[transition-state theory on ωB97M-V//r²SCAN+rVV10] amorphous SiO2 bearing 4.1 fluorine atoms per square nanometer, reaction F* + Hf(MeCp)2Me(OMe) → Me* + Hf(MeCp)2F(OMe) (Hf(MeCp)2Me(OMe) = methoxo(methyl)bis(methylcyclopentadienyl)hafnium), 1.45 nm² cell, gas at 10 Pa (remark: r2SCAN+rVV10 missed its lab check on sticking probabilities; a lower path may exist; one patch of a glass that a learned potential made; the adsorbed molecule has a nearly broken bond; the slab has a lower form; with estimated vibrations): log₁₀ of the net reaction rate per surface site (s⁻¹) at 150 °C, side reactions ignored = -9.4, log₁₀ of the net reaction rate per surface site (s⁻¹) at 250 °C, side reactions ignored = -8.5, log₁₀ of the net reaction rate per surface site (s⁻¹) at 350 °C, side reactions ignored = -7.8, log₁₀ of the net reaction rate per surface site (s⁻¹) at 450 °C, side reactions ignored = -7.3
[transition-state theory on r²SCAN+rVV10] amorphous HfO2 with 6.7 OH per nm², HfCl4 adsorbed on a full inhibitor layer of hexafluoroacetylacetone (enol) (bound by Hhfac + OH* → C5HO2F6* + H2O; 2.5 per nm²), less one molecule per cell,, 1.19 nm² cell (remark: not checked against measurements; one patch of a glass that a learned potential made; the reference layer relaxed to a lower form; with estimated vibrations): molecular desorption activation energy from the local Arrhenius slope at 250 °C = 1.59 eV, log10 of the attempt frequency for molecular desorption in s⁻¹ at 250 °C = 17.1, 150 °C rate constant for desorption as the intact molecule, as log10(k/s⁻¹) = -1.8, 250 °C rate constant for desorption as the intact molecule, as log10(k/s⁻¹) = 1.8, 350 °C rate constant for desorption as the intact molecule, as log10(k/s⁻¹) = 4.3
[r²SCAN+rVV10] bare W(110), reaction [C8H17S]* + HfCp(NMe2)3 → NMe2* + [C8H17S]Hf(C5H5)(NMe2)2 (HfCp(NMe2)3 = (cyclopentadienyl)tris(dimethylamido)hafnium) at a full inhibitor layer of 1-octanethiol (bound by OctSH → C8H17S* + ½ H2; 6.1 per nm²), less one molecule per cell,, 1.48 nm² cell (remark: not checked against measurements; an inhibitor lifts off the surface, over an unknown barrier; from a constrained structure, not a true saddle): apparent activation energy relative to the separated reactants = 5.99 eV, transition-state energy relative to the adsorbed state = 6.59 eV
[transition-state theory on r²SCAN+rVV10] clean (100)-oriented TiN surface, reaction [C4H9S]* + MoO2Cl2 → Cl* + [C4H9S]MoO2Cl at a full inhibitor layer of butanethiol (bound by BuSH → C4H9S* + ½ H2; 5.6 per nm²), 1.78 nm² cell, gas at 10 Pa (remark: not checked against measurements; from a constrained structure, not a true saddle; other bonds change too; the reference layer relaxed to a lower form; the top may be a constrained point on the way into the layer; with estimated vibrations): log₁₀ of the net reaction rate per surface site (s⁻¹) at 250 °C, side reactions ignored = -12.5, log₁₀ of the net reaction rate per surface site (s⁻¹) at 400 °C, side reactions ignored = -9.8, log₁₀ of the net reaction rate per surface site (s⁻¹) at 550 °C, side reactions ignored = -8.0